Computed values

r²SCAN gives Cu21Mn3Si3O12(PO4)5 (P3) a formation energy of -1.42 eV per atom.
r²SCAN predicts that Ti<sub>3</sub>Mo<sub>3</sub>Te<sub>2</sub>Se<sub>5</sub>S<sub>5</sub> (Cm) has a formation energy of -1.03 eV per atom.
r²SCAN+rVV10 predicts that BeCHF2 (P-3m1) has a formation energy of -2.15 eV per atom.
r²SCAN predicts that Ti<sub>8</sub>VB<sub>18</sub> (P6/mmm) has a formation energy of -1.08 eV per atom.
HSE06+D3 gives W<sub>2</sub>Mo<sub>7</sub>Se<sub>4</sub>S<sub>62</sub> (C2) a formation energy of -0.30 eV per atom.
r²SCAN gives Fe<sub>4</sub>B<sub>3</sub> (Immm) a formation energy of 0.06 eV per atom.
r²SCAN predicts that Nb<sub>4</sub>CuGe<sub>3</sub> (I4/mcm) has a formation energy of -0.43 eV per atom.
r²SCAN gives Cu<sub>2</sub>Re<sub>3</sub>N<sub>6</sub> (P6<sub>3</sub>/mcm) a formation energy of -0.02 eV per atom.
r²SCAN+D4 predicts that Ti<sub>2</sub>Nb<sub>4</sub>N<sub>3</sub>Cl<sub>4</sub>F<sub>2</sub> (C2/m) has a formation energy of -1.83 eV per atom.
r²SCAN predicts that BaLa<sub>2</sub>NiS<sub>2</sub> (P-3m1) has a formation energy of -1.58 eV per atom.
r²SCANh predicts that Ca<sub>3</sub>Ag<sub>8</sub>PbV<sub>16</sub>O<sub>48</sub> (P422) has a formation energy of -2.27 eV per atom.
r²SCAN gives ZnAs<sub>2</sub>O<sub>4</sub> (P2<sub>1</sub>/c) a formation energy of -1.40 eV per atom.
r²SCAN+rVV10 predicts that PtTe4 (C2/m) has a formation energy of -0.16 eV per atom.
r²SCAN predicts that In<sub>2</sub>(CN<sub>2</sub>)<sub>3</sub> (P6<sub>3</sub>/mcm) has a formation energy of 0.02 eV per atom.
HSE gives Ti3V2O9 (C2/c) a formation energy of -3.03 eV per atom.
r²SCAN gives MgHfO<sub>3</sub> (R-3) a formation energy of -3.44 eV per atom.
r²SCAN+rVV10 gives BaSi(PO4)N (P3221) a formation energy of -2.57 eV per atom.
vdW-DF-cx predicts that K2Sr8Te9 (R-3m) has a formation energy of -1.62 eV per atom.
r²SCAN predicts that Na<sub>3</sub>HgRu<sub>4</sub>O<sub>12</sub> (R3) has a formation energy of -1.24 eV per atom.
r²SCAN predicts that PdTlPb (Fmmm) has a formation energy of -0.19 eV per atom.
r²SCAN+rVV10 predicts that Ba2NF (R-3m) has a formation energy of -2.03 eV per atom.
r²SCAN gives ScCoSi (P-62m) a formation energy of -0.70 eV per atom.
r²SCAN predicts that CuAl<sub>3</sub>TeS<sub>4</sub> (C2) has a formation energy of -0.96 eV per atom.
r²SCAN predicts that Hg<sub>3</sub>In<sub>2</sub>O<sub>6</sub> (P6<sub>3</sub>/mcm) has a formation energy of -0.95 eV per atom.